First-principles data

r2SCAN+D3(BJ) run on S₂Sn in P6̄m2, no. 187 finished: mass per unit volume = 4.301 g/cm³, mean nearest-neighbor separation = 2.609 angstrom, unit-cell edge length a = 3.570 angstrom, c-axis length = 19.18 angstrom, average distance from the Sn site to its 6 nearest neighbors = 2.609 angstrom; vs experimental value: S2Sn (hexagonal, P-3m1): density 4.5 g/cm³
PBEsol run on CoGe₃Hf₂Pd₃ in Amm2, no. 38, on the lattice of Ti2CoPd3Ge3 finished: near-Fermi-level density of states (DOS, window half-width ≈ 0.2 eV) = 0.645 states/eV per atom, spin polarization ratio near the Fermi energy = -12.10 %, largest local magnetic moment (spin contribution) = 0.769 Bohr magnetons